Task: estimate the HSE06 result for Mg6 O2 Si1 Sn1 (P4/mmm).
Answer: density of states within about 0.2 eV of the Fermi energy 0.044 states/eV per atom

Task: estimate the LDA result for Pb1 S3 Sn1 Zn1 (I4mm).
Answer: density of states within about 0.2 eV of the Fermi energy 0.101 states/eV per atom

Q: What does MGGAC give for Co1 Cu3 Ti4 (I4mm) (under biaxial strain of +1.6% in the (001) plane)?
A: The density of states within about 0.2 eV of the Fermi energy is 0.805 states/eV per atom.

Q: What does WC give for Cu1 Ru3 Y2 (R-3m) (under biaxial strain of +3.6% in the (0001) plane)?
A: The density of states within about 0.2 eV of the Fermi energy is 1.199 states/eV per atom.

Q: What does r2SCAN give for Au1 Fe2 Ni4 (Imm2)?
A: The density of states within about 0.2 eV of the Fermi energy is 0.823 states/eV per atom, the spin polarization near the Fermi level is -63.34 % and the largest atomic spin magnetic moment is 3.059 μB.

Task: estimate the sX-LDA result for W2CoPt2Si4 (P3m1).
Answer: density of states within about 0.2 eV of the Fermi energy 0.431 states/eV per atom

Q: What does r2SCAN give for Ag2 Eu1 Ge1 Si1 (I4mm)?
A: The density of states within about 0.2 eV of the Fermi energy is 0.985 states/eV per atom, the spin polarization near the Fermi level is 72.56 % and the largest atomic spin magnetic moment is 6.435 μB.

Task: estimate the LDA result for ZrAu2Al (Fm-3m).
Answer: density of states within about 0.2 eV of the Fermi energy 0.350 states/eV per atom

Q: What does N12 give for Au1 Pb5 Sc1 (P4/mmm)?
A: The density of states within about 0.2 eV of the Fermi energy is 0.624 states/eV per atom.

Task: estimate the HSE06 result for Al1 Co1 Pt4 Ru2 (P4/mmm) (remark: not the ground state).
Answer: density of states within about 0.2 eV of the Fermi energy 0.502 states/eV per atom, spin polarization near the Fermi level 15.00 % and largest atomic spin magnetic moment 2.508 μB

Task: estimate the PBEsol result for Co2 Fe6 Ni1 Pt1 (P4mm).
Answer: density of states within about 0.2 eV of the Fermi energy 0.830 states/eV per atom, spin polarization near the Fermi level -44.66 % and largest atomic spin magnetic moment 2.910 μB

Task: estimate the HSE06 result for In1 La1 S2 (R-3m).
Answer: density of states within about 0.2 eV of the Fermi energy 0.333 states/eV per atom and mean Fermi speed 6.001 10⁵ m/s

Q: What does PBEsol give for Mo3 W1 (P2/m) (uniaxial [001] strain of +0.75%)?
A: The density of states within about 0.2 eV of the Fermi energy is 0.591 states/eV per atom, the mean Fermi speed is 7.068 10⁵ m/s, the energy difference ΔE with respect to the unstrained lattice is 0.904 meV/atom and the tension-positive uniaxial stress is 2.660 GPa.

Task: estimate the rev-vdW-DF2 result for Ag1 Au2 Sn1 (R3m).
Answer: density of states within about 0.2 eV of the Fermi energy 0.308 states/eV per atom

Q: What does rev-vdW-DF2 give for Bi1 Ce1 O1 Ru1 (P4/nmm)?
A: The density of states within about 0.2 eV of the Fermi energy is 2.103 states/eV per atom, the spin polarization near the Fermi level is 74.87 % and the largest atomic spin magnetic moment is 0.753 μB.

Q: What does HSE06+D3(BJ) give for Nb1 S2 Se2 Sn1 (P-3m1) (under biaxial strain of +1% in the (0001) plane)?
A: The density of states within about 0.2 eV of the Fermi energy is 0.291 states/eV per atom.

Q: What does mBEEF give for As1 Hg1 K1 Li1 (R3m)?
A: The density of states within about 0.2 eV of the Fermi energy is 0.612 states/eV per atom and the mean Fermi speed is 2.973 10⁵ m/s.

Task: estimate the PBEsol result for Ag1 Co5 Cu1 (I4mm).
Answer: density of states within about 0.2 eV of the Fermi energy 1.096 states/eV per atom, spin polarization near the Fermi level -72.32 % and largest atomic spin magnetic moment 1.710 μB

Q: What does MS-PBEl give for Nb5 Ni1 Pt1 Ti1 (Pmm2) (under biaxial strain of +1.5% in the (100) plane)?
A: The density of states within about 0.2 eV of the Fermi energy is 0.802 states/eV per atom.

Q: What does LDA give for SiPd2 (I4/mmm) (+1.12% shear strain between [100] and [001])?
A: The density of states within about 0.2 eV of the Fermi energy is 0.361 states/eV per atom.

Task: estimate the LDA result for Ag2 Pd1 Se1 (Cmcm) (under biaxial strain of -1.5% in the (001) plane).
Answer: density of states within about 0.2 eV of the Fermi energy 0.136 states/eV per atom

Q: What does r2SCAN give for Mo1 N5 Ti3 V1 (R3m)?
A: The density of states within about 0.2 eV of the Fermi energy is 0.515 states/eV per atom.

Task: estimate the v2-sregTM result for Ge3SiC4 (Pm).
Answer: density of states within about 0.2 eV of the Fermi energy 0.213 states/eV per atom

Task: estimate the r2SCAN result for In1 Ir1 Li2 (I4/mmm) (remark: doubtful).
Answer: density of states within about 0.2 eV of the Fermi energy 0.339 states/eV per atom and mean Fermi speed 7.827 10⁵ m/s